First-principles data

At the rev-vdW-DF2//r²SCAN+rVV10 level, the reaction O-H* + Hf(OtBu)4 → O-Hf(OtBu)3* + tBuOH (Hf(OtBu)4 = tetrakis(tert-butoxo)hafnium) at a full inhibitor layer of (dimethylamino)trimethylsilane (bound by SiMe3(NMe2) + H* → SiC3H9* + C2H7N; 2.5 per nm²) on a-HfO2 slab with 6.7 surface OH per nm² (1.19 nm² of surface per supercell) (remark: not checked against measurements; a surface atom is drawn up, over an unknown barrier; one patch of a glass that a learned potential made) shows a reaction energy (from the separated reactants to the adsorbed products) of 0.41 eV and a reaction energy (from the separated reactants to the separated products) of 0.74 eV.
According to rev-vdW-DF2, N2H4* + F* → NH2NH* + HF* on the Mo/N-terminated β-Mo2N(001) surface (remark: not checked against measurements) has a reaction energy (each species adsorbed separately) of 0.77 eV.
According to r²SCAN+rVV10, the reaction CH3O3S* + H2 → MeSO3H + H* at a full inhibitor layer of methanesulfonic acid (bound by MeSO3H → CH3SO3* + ½ H2; 5.7 per nm²) on Ru(0001) (clean surface) (1.57 nm² of surface per supercell) (remark: this method missed its lab check on layers' densities and losses; the reference surface relaxed to a lower form) has a reaction energy (from the separated reactants to the adsorbed products) of 0.70 eV, a reaction energy (from the separated reactants to the separated products) of 2.10 eV and a desorption energy of the gaseous product of 1.40 eV.
At the rev-vdW-DF2 level, the reaction Al(N(CH3)2)2(EtCp)* → Al(N(CH3)2)(EtCp)* + N(CH3)2* on Al-terminated RuAl(100) (remark: this method puts whole depositions too far uphill) shows a reaction energy (each species adsorbed separately) of 0.60 eV.
According to RPBE//r²SCAN+rVV10, the reaction O-H* + O-HfCl3* → (O)2HfCl2* + HCl (later ligand exchange; following O-H* + HfCl4 → O-HfCl3* + HCl; the grafted Hf is bonded to one O and two OH of the surface) on hydroxylated (0001) surface of α-Al2O3 with a bridging OH density of 15.3 nm⁻² (slab model with a 1.37 nm² lateral cell) (remark: not checked against measurements) has a reaction energy (to the separated products) of 1.44 eV, a reaction energy (to the separated products, at the best site found) of 1.20 eV, a reaction energy (to the adsorbed products, before desorption) of 1.24 eV and a desorption energy of the gaseous product of 0.19 eV.
According to rev-vdW-DF2, the CH3C(CH2)N + O → CH3C(CH)N + OH reaction with all species adsorbed on W(110) (remark: not checked against measurements) has a reaction energy (each species adsorbed separately) of 0.75 eV.
According to optB88-vdW//r²SCAN+rVV10, the reaction Ru(PhEt)(Et-chd) → Ru(PhEt)* + Et-chd (Ru(PhEt)(Et-chd) = (1-ethyl-1,4-cyclohexadiene)(ethylbenzene)ruthenium) at a full inhibitor layer of bis(dimethylamino)dimethylsilane (bound by SiMe2(NMe2)2 + H* → SiC4H12N* + C2H7N; 2.1 per nm²) on a-SiO2 slab with 4.1 surface OH per nm² (1.45 nm² of surface per supercell) (remark: not checked against measurements; a spectator ligand has slipped on or left its metal; one patch of a glass that a learned potential made; other bonds change too; the slab has a lower form) has a reaction energy (from the separated reactants to the separated products) of 2.09 eV.
According to RPBE//rev-vdW-DF2, Mo(321): cyclo[C(CH2CH3)CH2CH2CH2CH2CH]* → cyclo[C(CH2CH3)CH2CH2CH2CHCH]* + H* (remark: not checked against measurements) has a reaction energy (each species adsorbed separately) of -0.83 eV.
According to rev-vdW-DF2//r²SCAN+rVV10, the reaction Si-H* + HfCp2Cl2 → Si-Cl* + HfH(C5H5)2Cl (HfCp2Cl2 = dichlorobis(cyclopentadienyl)hafnium) on 2×1-reconstructed Si(100) with both atoms of each dimer terminated by one H apiece (1.18 nm² of surface per supercell) (remark: not checked against measurements) has a reaction energy (from the separated reactants to the adsorbed products) of 0.28 eV, a reaction energy (from the separated reactants to the separated products) of 0.73 eV and a desorption energy of the gaseous product of 0.45 eV.
At the optB88-vdW//r²SCAN+rVV10 level, the reaction hexyne → C6H9* + H* (by C-H scission; hexyne = 3-hexyne) on amorphous WO3 with 4.1 OH/nm² (model of the native oxide on W) (1.46 nm² of surface per supercell) (remark: not checked against measurements; one patch of a glass that a learned potential made) shows a reaction energy (from the separated reactants to the adsorbed products) of 0.47 eV.
At the r²SCAN+rVV10//rev-vdW-DF2 level, the reaction AlH(CH3)2* → Al(CH3)2* + H* on Al-terminated Al3Ta(110) (remark: this method puts whole depositions too far uphill) shows a reaction energy (each species adsorbed separately) of 0.77 eV.
According to rev-vdW-DF2, the reaction Rh(EtCp)(cod)* + O* → Rh(cyclo[C(CHCH3)CHCHCHCH])(cod)* + OH* on Rh(111) (cod: 1,5-cyclooctadiene) (remark: this method puts whole depositions too far uphill) has a reaction energy (each species adsorbed separately) of -1.59 eV.